formula  space group  case  experimental value  functional  incompressibility [GPa]
trigonal MnSrSeO6  P312, No. 149  -  -  MACE-MPA-0+D3(BJ) (machine-learned potential)  103
trigonal Sn6N6TeS2  P-31m, No. 162  -  -  DFT-PBEsol  119
orthorhombic Bi4La5As  Immm, No. 71  -  -  SevenNet-0 (machine-learned potential)  50
tetragonal Ag3Pt  I4/mmm, No. 139  -  -  hybrid DFT (HSE06)  122
tetragonal Ga2Ir3Nb  P4/mmm, No. 123  under 5 GPa pressure  -  hybrid DFT (HSE06)  293
orthorhombic CuV9  Cmmm, No. 65  -  -  PET-OMat-S (machine-learned potential)  164
tetragonal InTi2Si  P4/mmm, No. 123  at the lattice parameters of Ti2InGa  -  PET-OMAD-S (machine-learned potential)  102
Mo4RuPt2Ni  Amm2  -  -  MACE-MPA-0 (machine-learned potential)  257
monoclinic Zn3BeS3Se  Cm, No. 8  -  -  DFT-PBEsol  78
monoclinic In5Pt2Hf4  P2/m, No. 10  -  -  PET-OMAD-S (machine-learned potential)  97
Fe4Ir2GaSn  P-4m2  on the lattice of Fe4Ir2GaGe  -  DFT (r2SCAN)  250
cubic Ca2C  Fm-3m, No. 225  -  -  DFT (r2SCAN)  57
tetragonal Ag2MgSiSe4  I-42m, No. 121  -  -  PET-OMat-S (machine-learned potential)  48
rhombohedral Cu3Co2  R-3m, No. 166  -  -  DFT-PBEsol  193
AgInSe2  R-3m  -  AgInSe2 (chalcopyrite, I-42d): bulk modulus 42 GPa  DFT (LDA)  81
tetragonal Mn3Ni5  I4/mmm, No. 139  -  -  MACE-MPA-0 (machine-learned potential)  159